Computed values

## HfPbSiGeO8 in Imm2
WC results
electron effective mass: 0.22 electron masses

## Ba₂SrTi₃O₉ in Cmmm, #65, uniaxially strained by -2.25% along [001]
DFT-PBE results
electron effective mass: 0.60 electron masses

## Mg₂CdZn₃O₆ in P3m1, #156, under biaxial strain of +2.4% in the (112̄0) plane
PBE+U results
electron effective mass: 0.24 electron masses

## SnSiO₄ in C2, #5
DFT (LDA) results
electron effective mass: 0.58 electron masses

## BiVO₄ (bismuth vanadate) in Cmmm, #65
mBJ results
electron effective mass: 0.66 electron masses

## matlockite-type BaFCl
PBEsol+D3 results
electron effective mass: 0.58 electron masses

## InGaB₂N₄ in Pm, #6
DFT-PBEsol results
electron effective mass: 0.26 electron masses

## Cs₂Tl₂BrCl₅ in I4mm, #107, uniaxially strained by -3.6% along [100]
DFT-PBEsol results
electron effective mass: 0.23 electron masses

## MgCdZnS₃ in P3m1, #156, under biaxial strain of +2.4% in the (0001) plane
DFT-PBE results
electron effective mass: 0.18 electron masses

## WMo₃S₈ in Imm2, #44, under biaxial strain of +2.4% in the (010) plane
DFT-r2SCAN results
electron effective mass: 0.60 electron masses

## MgPbSSe in R3m, #160, under biaxial strain of -2.4% in the (112̄0) plane
r2SCAN+SOC results
electron effective mass: 0.31 electron masses

## Na₄FeO₃ in Cc, #9
DFT-PBEsol results
electron effective mass: 0.45 electron masses

## KCsClI in P4/mmm, #123, under an applied pressure of 1 GPa
WC results
electron effective mass: 0.40 electron masses

## W₂Mo₂Se₅Te₃ in P3m1, #156, applied [112̄0]–[11̄00] shear of +3.6%
PBE+D3(BJ) results
remark: doubtful: the gap is so narrow that the bands may be inverted
electron effective mass: 0.66 electron masses

## Cs₂RbInF₆ in Fm3̄m, #225, uniaxially strained by -3% along [111]
DFT-PBEsol results
electron effective mass: 0.50 electron masses

## CsHSO4 in P21/c, -1.5% biaxial strain in the (100) plane
DFT-PBE results
electron effective mass: 0.51 electron masses